Relaxed structures from a DFT study of the aqueous cleavage of the Si-O bond of Si(OH)3-OGa(OH)2(H2O) (a cluster model of a silicate of Ga) by HF with H3O⁺; 3 further explicit waters, its parts already together

They can include metastable forms and fragments. Learned potentials proposed many of the starting structures.

An intermediate (1 F, 1 Ga, 17 H, 11 O and 1 Si atoms, charge +1, singlet), relaxed in B3LYP-D4 in a continuum of water:
31
pbc="F F F"
O 0.769 -0.602 1.922
Ga -0.69 -0.797 0.488
O -1.877 0.534 1.432
O -1.311 0.081 -2.869
O 0.032 0.526 -0.622
Si 0.887 1.869 -0.217
O 1.895 1.698 1.147
O -0.418 2.487 0.806
O 0.858 3.264 -1.143
F 2.278 1.313 -1.221
O 0.409 -2.297 -0.264
O 2.542 -1.345 -1.382
O -1.488 -2.183 1.787
O -2.177 -1.296 -0.806
H 1.272 0.256 1.815
H -1.982 0.398 2.387
H -0.704 0.41 -2.15
H -1.84 0.849 -3.136
H -3.069 -1.069 -0.494
H -0.196 3.229 1.386
H 1.538 3.277 -1.832
H 2.811 1.481 0.92
H -0.053 -2.836 -0.927
H 1.262 -1.954 -0.704
H 0.447 -0.632 2.838
H 2.469 -0.361 -1.325
H 3.358 -1.573 -0.91
H -2.459 -2.247 1.787
H -1.157 -3.09 1.667
H -1.37 1.425 1.298
H -2.038 -0.813 -1.678

An intermediate (1 F, 1 Ga, 17 H, 11 O and 1 Si atoms, charge +1, singlet), relaxed in B3LYP-D4 in a continuum of water:
31
pbc="F F F"
O -0.809 -1.94 1.762
Ga 0.691 -1.288 0.499
O 2.107 -0.535 -0.79
O 1.603 -0.347 2.072
O -0.302 0.424 0.274
Si 0.115 2.145 -0.021
O 0.821 1.672 -1.49
O 1.103 2.098 1.34
O -1.509 2.501 0.066
F 0.53 3.782 -0.317
O -2.853 -0.504 0.795
O 1.706 -2.845 0.664
O -0.469 -1.977 -1.036
O -0.588 -0.205 -2.964
H -0.633 -1.744 2.697
H 2.365 -1.162 -1.484
H 2.546 -0.565 2.157
H 1.535 0.644 1.929
H 1.247 2.389 -1.985
H 1.631 2.892 1.506
H -1.718 3.438 -0.056
H -1.268 0.268 0.358
H -0.133 0.549 -2.521
H -3.387 -0.903 0.09
H -3.478 -0.011 1.35
H -1.68 -1.514 1.544
H 1.228 -3.519 1.167
H -0.132 -2.811 -1.403
H -0.556 -1.329 -1.807
H -1.484 0.111 -3.153
H 1.771 0.285 -1.242

An intermediate (1 F, 1 Ga, 17 H, 11 O and 1 Si atoms, charge +1, singlet), relaxed in B3LYP-D4 in a continuum of water:
31
pbc="F F F"
O 1.945 -1.311 2.331
Ga 0.462 -0.899 1.36
O -0.899 -2.259 1.259
O -0.563 0.479 2.248
O 0.797 -0.535 -0.37
Si 0.94 0.738 -1.365
O 1.522 1.83 0.151
O -0.309 1.85 -1.45
O 2.412 1.097 -2.043
F 0.399 -0.11 -2.759
O -2.769 -1.325 -0.194
O 3.465 0.853 1.589
O -1.866 -1.643 -2.682
O -2.208 1.305 0.535
H 1.766 -1.419 3.278
H -1.233 -2.608 2.104
H -1.273 0.895 1.595
H -0.031 1.207 2.613
H 1.658 2.773 -0.032
H -1.056 -1.094 -2.759
H 2.33 1.499 0.669
H 4.226 0.557 1.066
H -0.839 1.781 -2.259
H -3.649 -1.723 -0.11
H -1.711 -1.949 0.696
H 2.538 0.724 -2.928
H 3.047 0.025 1.937
H -2.492 -1.448 -1.149
H -2.46 -1.319 -3.376
H -2.547 0.43 0.231
H -1.603 1.599 -0.186

An intermediate (1 F, 1 Ga, 17 H, 11 O and 1 Si atoms, charge +1, singlet), relaxed in B3LYP-D4 in a continuum of water:
31
pbc="F F F"
O 1.293 1.614 2.272
Ga -0.594 -1.045 0.213
O -1.26 -1.596 -1.484
O -2.187 0.285 0.449
O 0.594 0.269 -0.478
Si 0.299 1.598 -1.357
O -0.529 0.479 -2.705
O 1.298 2.101 -2.583
O -1.224 2.29 -1.153
F 1.022 2.697 -0.229
O 0.872 -2.48 0.302
O -0.117 -0.577 2.125
O -1.863 -2.429 1.145
O 2.955 -0.862 0.028
H 0.955 2.257 2.913
H -2.213 -1.764 -1.48
H -2.035 1.103 -0.091
H -2.327 0.584 1.362
H -1.194 0.889 -3.28
H -1.543 -2.817 1.977
H 0.359 -1.268 2.614
H 0.433 0.271 2.203
H 1.919 2.795 -2.318
H -2.096 -3.181 0.574
H 1.77 -2.039 0.23
H -1.217 3.097 -0.616
H 1.209 2.048 1.395
H 0.815 -3.116 -0.43
H -0.923 -0.398 -2.306
H 3.327 -0.562 0.871
H 2.201 -0.243 -0.164

An intermediate (1 F, 1 Ga, 17 H, 11 O and 1 Si atoms, charge +1, singlet), relaxed in B3LYP-D4 in a continuum of water:
31
pbc="F F F"
O -0.908 -2.893 1.275
Ga -0.632 0.927 1
O -1.638 -0.167 -0.198
O 0.357 2.092 2.07
O 1.172 0.167 0.219
Si 1.684 -1.053 -0.867
O 0.106 -0.864 -1.744
O 1.222 -2.615 -0.494
O 2.445 -0.642 -2.283
F 3.154 -1.188 -0.013
O -2.451 1.659 1.762
O -0.672 -0.552 2.436
O -0.645 2.356 -0.492
O -0.091 1.499 -3.016
H -0.739 -3.679 1.816
H -2.09 -0.908 0.233
H 0.704 1.884 -3.419
H -0.44 2.06 -1.419
H -0.739 -0.648 -1.082
H 1.891 -3.109 0.003
H 3.41 -0.6 -2.224
H -3.192 1.622 1.134
H 1.854 0.421 0.862
H -2.408 2.578 2.075
H 0.101 -0.092 -2.367
H -0.732 -1.487 2.063
H 0.098 -0.534 3.027
H 0.204 1.925 3.01
H -0.041 3.092 -0.301
H -0.8 1.627 -3.667
H -0.187 -2.877 0.603

The products' complex (1 F, 1 Ga, 17 H, 11 O and 1 Si atoms, charge +1, singlet), relaxed in B3LYP-D4 in a continuum of water:
31
pbc="F F F"
O -0.265 -0.576 1.476
Ga -1.897 -0.018 0.566
O -3.474 0.125 1.492
O -1.448 1.897 1.2
O -1.603 0.321 -1.241
Si 2.001 -0.265 -1.814
O 2.908 -0.236 -0.48
O 1.465 -1.803 -2.008
O 0.82 0.833 -1.859
F 2.986 0.06 -3.045
O 0.358 -2.866 0.261
O -2.186 -2.057 0.12
O 0.687 2.888 -0.037
O 1.797 1.053 1.6
H 0.49 0.079 1.579
H -4.053 -0.641 1.379
H -2.213 2.494 1.176
H -0.705 2.355 0.715
H 0.818 3.807 -0.314
H 0.943 -2.036 -2.793
H -0.15 0.586 -1.622
H 0.756 -3.674 0.619
H -2.066 1.127 -1.518
H 0.835 -2.645 -0.572
H 2.574 0.225 0.333
H -2.755 -2.523 0.756
H -1.332 -2.564 0.098
H 0.818 2.319 -0.831
H 0.117 -1.434 1.144
H 2.246 1.261 2.434
H 1.527 1.908 1.187

The products' complex (1 F, 1 Ga, 17 H, 11 O and 1 Si atoms, charge +1, singlet), relaxed in B3LYP-D4 in a continuum of water:
31
pbc="F F F"
O -1.515 -2.01 -0.591
Ga -0.113 -1.173 0.625
O 0.88 -3.032 0.628
O -1.139 -2.173 2.176
O -1.159 0.389 0.865
Si 0.088 2.684 -1.44
O 0.059 1.254 -2.202
O 1.433 3.574 -1.682
O -0.072 2.547 0.162
F -1.153 3.51 -2.064
O 1.215 -0.681 2.093
O -2.209 -0.312 -2.465
O 0.987 -0.654 -0.833
O 2.022 1.805 1.821
H -1.225 -2.821 -1.039
H 1.233 -3.282 -0.243
H -2.103 -2.206 2.051
H -0.996 -1.783 3.055
H 0.478 0.463 -1.672
H 2.875 1.877 1.367
H -1.594 0.419 1.729
H -3.006 0.187 -2.229
H 1.699 3.803 -2.585
H 1.883 -0.432 -0.541
H 1.986 -1.269 2.142
H -0.556 1.687 0.494
H -1.819 -1.373 -1.317
H 1.569 0.261 1.998
H 0.365 -3.793 0.946
H -1.475 0.346 -2.446
H 1.361 2.186 1.196

The reactants' complex (1 F, 1 Ga, 17 H, 11 O and 1 Si atoms, charge +1, singlet), relaxed in B3LYP-D4 in a continuum of water:
31
pbc="F F F"
O 1.005 1.592 0.8
Ga -0.587 0.378 0.424
O -2.327 -0.566 0.061
O -0.084 0.233 -1.51
O 0.339 -1.145 0.984
Si 1.818 -1.734 0.815
O 2.31 -2.673 2.072
O 2.001 -2.711 -0.477
O 2.795 -0.387 0.706
F 0.323 -2.053 -2.325
O -1.92 -2.772 -1.233
O 0.4 3.681 -0.845
O -1.279 0.684 2.343
O -1.586 2.103 0.002
H 1.067 2.37 0.198
H -2.835 -0.765 0.864
H 0.076 -0.718 -1.889
H -0.677 0.696 -2.123
H 2.399 -2.253 2.941
H -2.212 -1.447 -0.443
H 0.478 4.604 -0.556
H 0.643 3.679 -1.785
H 1.393 -2.513 -1.246
H -2.58 -2.943 -1.922
H -1.069 -2.575 -1.716
H 3.734 -0.478 0.488
H 1.838 1.06 0.722
H -1.361 1.614 2.618
H -0.728 0.247 3.015
H -2.362 1.987 -0.571
H -1.011 2.803 -0.411
